DFT results

CoIr (C2/m) by r²SCAN -> electrons per atom (filled shells, Co 3d) 7.6, band centre from the Fermi level (filled shells, Co 3d) -2.74 eV, electrons per atom (filled shells, Ir 5d) 8.0, band centre from the Fermi level (filled shells, Ir 5d) -3.64 eV